| Formula | Space group | System | Functional | Energy relative to the R3m phase [meV/atom] |
|---|---|---|---|---|
| 6H-SiC | P63mc | started as P63mc (form 2) | LDA | -0.78 |
| zinc-blende ZnS | F-43m | - | r2SCAN+D4 | -1.12 |